RPBE//r2SCAN+rVV10 predicts that H-covered Ir(111) at a coverage of 11.8 H atoms/nm², starting from the clean surface (0.76 nm² cell) (remark: r2SCAN+rVV10 missed its lab check on level shifts) has an electronic work function of 5.03 eV and a work function change relative to the unmodified surface of -0.33 eV. r2SCAN+rVV10 predicts that pseudomorphic Cu on bare θ-TaN(0001), ending in Ta (2 monolayers) (remark: the slab's magnetism may be an artefact) has an electronic work function (EWF) of 4.23 eV, a min. distance, first deposited layer to substrate tantalum atoms of 2.69 angstrom, a QTAIM (Bader) charge per atom of the first layer of -0.31 e, a top-layer spin magnetic moment per atom (Hirshfeld, absolute value) of 0.00 Bohr magnetons and a d-band centre of the outermost atomic layer, referenced to the Fermi energy of -2.19 eV.